Compound; Case; Theory; Remark; Highest overall climb for the wall to pass the defect (easier direction) [eV]; Highest overall climb for the wall to pass the defect (harder direction) [eV]
La-doped 180° (010) domain wall (La on the Hf site) in the polar orthorhombic Pca2_1 phase of HfO2; tetragonal-preserving, in-register wall, +1% biaxial strain normal to the polar direction, q=-1, defect at (0, 0, 0) in non-polar parent coordinates, wall area per defect 53 Å², wall migration with each O confined to its cation tetrahedron; LDA on r2SCAN+rVV10 geometries; "not checked against measurements; uncorrected for its images' field, which can attract the wall"; 0.527; 0.642